Computed values

Calculations on AlGaRu2 (space group Fm-3m) with PBEsol yield an E_form of -0.5 eV per atom.

With r2SCAN, we obtain for O4SiZn2 (space group I4/mmm) (remark: doubtful: it includes the strain energy of another functional's geometry) an E_form of -1.8 eV per atom. In the lab, O4SiZn2 (willemite, R-3) shows a formation enthalpy of -1584 kJ/mol (298 K).

With PBE, we obtain for HfNbO4 (space group I-4m2) an E_form of -3.0 eV per atom.

With PBE, we obtain for Cd2CuGaSe4 (space group Cm) an E_form of -0.5 eV per atom.

Calculations on CaO3Ti (space group Imma) with MACE-MPA-0 (machine-learned potential) yield an E_form of -3.3 eV per atom. As measured, CaO3Ti (monoclinic) has a formation enthalpy of -3.445 eV/atom.

With PBE+U, we obtain for Eu4Ga16Rh3 (space group P4/mmm) an E_form of -0.5 eV per atom.

Calculations on Al2AsSb (space group F-43m) with PBEsol yield an E_form of -0.2 eV per atom.

With PET-OMat-S (machine-learned potential), we obtain for CoFe2Mn2Ni3 (space group P4mm) an E_form of 0.0 eV per atom.

Calculations on a two-dimensional crystal of InSb2ScTe6 with PBEsol yield an E_form of -0.4 eV per atom.

With SevenNet-0 (machine-learned potential), we obtain for KO6YZr2 (space group Amm2) an E_form of -3.1 eV per atom.

Calculations on NbSe8TiV2 (space group Cmm2) with LDA (remark: doubtful: it includes the strain energy of another functional's geometry) yield an E_form of -0.7 eV per atom.

Calculations on LaIrSi3 (space group I4mm) with PBE yield an E_form of -0.9 eV per atom.

Calculations on a two-dimensional crystal of PtSe4Ti with PET-OMat-S (machine-learned potential) yield an E_form of -0.7 eV per atom.

Calculations on Ge4Ni3Pt (space group Pm) with PBE (remark: doubtful: it includes the strain energy of another functional's geometry) yield an E_form of -0.3 eV per atom.

Calculations on O9Pb2SrTi3 (space group Amm2) with PBE (remark: doubtful: it includes the strain energy of another functional's geometry) yield an E_form of -2.6 eV per atom.

Calculations on InN3Sc2 (space group C2/m) with r²SCAN+rVV10 (remark: doubtful: it includes the strain energy of another functional's geometry) yield an E_form of -1.5 eV per atom.

Calculations on Ni4P3S5 (space group R3) with LDA (remark: doubtful: it includes the strain energy of another functional's geometry) yield an E_form of -0.5 eV per atom.

Calculations on VNbN2 (space group P321) with PBEsol yield an E_form of -1.3 eV per atom.

With PBE, we obtain for BaCl2O2Sn (space group P4mm) (remark: doubtful: it includes the strain energy of another functional's geometry) an E_form of -1.6 eV per atom.

With PBEsol, we obtain for Ag3In3Sn2 (space group Pmm2) an E_form of 0.1 eV per atom.

With MACE-MPA-0 (machine-learned potential), we obtain for N4SiSn2 (space group Fd-3m) an E_form of -0.1 eV per atom.

With PBE, we obtain for a sheet of TaMoTe4 an E_form of -0.3 eV per atom.

With PBEsol, we obtain for Ge3N8Si2Sn (space group Pm) (remark: doubtful) an E_form of -0.4 eV per atom.

Calculations on HfSe2 (space group P6_3/mmc) with optB88-vdW yield an E_form of -1.2 eV per atom.

With PBE, we obtain for CHf2N2Zr (space group P3m1) an E_form of -1.5 eV per atom.

Calculations on CoNa3O8P2 (space group C2/c) with PBE+U yield an E_form of -2.4 eV per atom.

Calculations on K2MnF4 (space group I4/mmm) with LDA yield an E_form of -2.8 eV per atom.

With r2SCAN, we obtain for PbSi3C2Ge2 (space group P3m1) (remark: doubtful: it includes the strain energy of another functional's geometry) an E_form of 0.2 eV per atom.

Calculations on O2Si (space group I4_1/amd) with r2SCAN (remark: doubtful: it includes the strain energy of another functional's geometry) yield an E_form of -2.8 eV per atom. Experimentally, O2Si (amorphous, glass) has a formation enthalpy of -903.49 kJ/mol.

With RPBE, we obtain for Sc5In2N7 (space group I4/mmm) (remark: doubtful: it includes the strain energy of another functional's geometry) an E_form of -1.3 eV per atom.

Calculations on Al4N3Sb (space group Cm) with r2SCAN yield an E_form of -0.8 eV per atom.

With SevenNet-l3i5 (machine-learned potential), we obtain for Ag2AuIn3Sn2 (space group Pm) an E_form of 0.0 eV per atom.